Calculations on monoclinic Pd2Cu2Ag2Au (space group #12) with r²SCAN yield an average partial charge on palladium by Bader partitioning of -0.16 e, an average partial charge on copper by Bader partitioning of 0.27 e, an average partial charge on silver by Bader partitioning of 0.08 e and an average partial charge on gold by Bader partitioning of -0.38 e.

Calculations on cubic Na3PS4 with r2SCAN shifted to the HSE06 gap yield an absorption threshold for vertical transitions at α = 10 μm⁻¹ of 5.31 eV, an α_dir(589 nm) of 0.00 per μm and an ideal solar conversion efficiency of a 0.5 micron thick PV cell without phonon-assisted absorption of 0.0 %.

With r2SCAN+U, we obtain for tetragonal Fr2RbNiF6 (space group #139) a Ni–F nearest-neighbor distance of 1.83 Å, a Rb–F nearest-neighbor distance of 2.70 Å and a Fr–F nearest-neighbor distance of 3.22 Å.

Calculations on rhombohedral Y3Pt2 (space group #148) with r²SCAN yield a color coordinate L* of 78, a CIELAB red-green coordinate a* of -2, a b* (CIELAB color) of 11 and a C* of 11.

Calculations on monoclinic NaMnInBr4 (space group #11) with r2SCAN+U+rVV10 yield a net magnetic moment μ of 0.00 Bohr magnetons per atom.

With r²SCAN, we obtain for rhombohedral CrZr3S6 (space group #148) a Cr–S nearest-neighbor distance of 2.52 Å and a Zr–S nearest-neighbor distance of 2.56 Å.

Calculations on monoclinic C5H12BaCl2O11P2 (space group #12) with r2SCAN+rVV10 yield a H–O nearest-neighbor distance of 0.97 Å, a H–C nearest-neighbor distance of 1.09 Å, a C–O nearest-neighbor distance of 1.20 Å, a P–O nearest-neighbor distance of 1.49 Å, a C–Cl nearest-neighbor distance of 1.79 Å and a Ba–O nearest-neighbor distance of 2.69 Å.

Calculations on cubic ScMgRhPt (space group #216) with r²SCAN yield a ΔE_f of -1.01 eV per atom.

Calculations on the 193Ir Mössbauer spectrum of trigonal MgPtIrO6 (space group #163) with r²SCAN yield an Ir isomer shift relative to Ir metal of 0.64 mm/s.

With r²SCAN, we obtain for orthorhombic La4AlSi3 (space group #25) a number of electrons in occupied 5d states per La atom of 2.2, a barycentre of the filled part of the La 5d band referenced to the Fermi energy of -1.69 eV, a number of electrons in occupied 4f states per La atom of 0.1, a barycentre of the filled part of the La 4f band referenced to the Fermi energy of -1.48 eV, a number of electrons in occupied 3p states per Al atom of 2.1 and a barycentre of the filled part of the Al 3p band referenced to the Fermi energy of -1.98 eV.

Calculations on rhombohedral Sc4Ru2CuZn (space group #166) with r²SCAN yield an imaginary part of the interband dielectric function at 3 eV of 11 and an imaginary part of the interband dielectric function at 5 eV of 8.4.

With r²SCAN, we obtain for Mg5Rh2AgIn2 (space group P4/mbm) a magnitude of the In quadrupole coupling constant of 344 MHz and a highest zero-field quadrupole resonance frequency of the In nuclei of 57.1 MHz.

With r²SCAN, we obtain for trigonal YScCu2Sn2 (space group #156) a modulus of elasticity in shear of 59.4 GPa, an elastic modulus of 146 GPa, a Poisson's ratio ν of 0.22, a crystal density of 6.80 g cm⁻³, a bulk modulus (K) of 86.9 GPa and a universal anisotropy factor A_U of 0.12.

With r²SCAN, we obtain for tetragonal In10GaSn4 (space group #87) an intraband plasma frequency of 5.19 eV, a root mean square (RMS) electron velocity on the Fermi surface of 11.3 ×10⁵ m/s, an interconnect figure of merit ρλ of 22.0 ×10⁻¹⁶ Ω m², a minimum plasma frequency of 5.02 eV, a largest intraband plasma frequency of 5.27 eV and a product of bulk resistivity and mean free path (ρ_0λ) along the optimal axis of 21.4 ×10⁻¹⁶ Ω m².

With r²SCAN, we obtain for monoclinic Sc2Pd2Ge (space group #15) a DOS(E_F) of 0.42 per eV per atom.

With r²SCAN, we obtain for tetragonal Ba2Zn5Ga3 (space group #115) an imaginary part of the interband dielectric function at 3 eV of 12 and an imaginary part of the interband dielectric function at 5 eV of 5.1.

Calculations on triclinic Na6Co(SO4)4·4H2O (space group #2) with r2SCAN+U yield an onset of opposite-spin states below the top of the valence band of 0.05 eV and a spin splitting between the conduction band edges of 1.47 eV.

With r²SCAN, we obtain for CsCa(CO3)F (space group P-62m) a compression modulus of 54 GPa.

Calculations on monoclinic Ba6Ge2ON (space group #14) with r2SCAN+rVV10 yield a resistivity–mean free path product along the worst axis of 38.4 ×10⁻¹⁶ Ω m².

Calculations on orthorhombic LaPd4As2 (space group #65) with r²SCAN yield a R(450 nm) of 47 %, a R(550 nm) of 46 %, a R(633 nm) of 50 % and a R(650 nm) of 50 %.

With r²SCAN, we obtain for hexagonal Zr3NiPdPtAl3 (space group #174) a compression modulus of 154 GPa.

With r²SCAN, we obtain for orthorhombic Mg3Hf2Ni2 (space group #65) an imaginary part of the interband dielectric function at 3 eV of 13 and an imaginary part of the interband dielectric function at 5 eV of 5.3.

With r²SCAN, we obtain for orthorhombic Ni2SnSb (space group #59) an elastic tensor component C44 of 80.8 GPa, an elastic tensor component C55 of 45.5 GPa and an elastic tensor component C66 of 81.5 GPa.

Calculations on rhombohedral Tm(HCO2)3 (space group #160) with r2SCAN shifted to the HSE06 gap (remark: 4f levels left out) yield an absorption threshold for vertical transitions at α = 1 μm⁻¹ of 6.06 eV, a theoretical blueshift of the absorption onset from the bandgap of 0.26 eV, an absorption threshold for vertical transitions at α = 10 μm⁻¹ of 6.97 eV, an α_dir(589 nm) of 0.00 per μm and an ideal solar conversion efficiency of a 0.5 micron thick PV cell without phonon-assisted absorption of 0.0 %.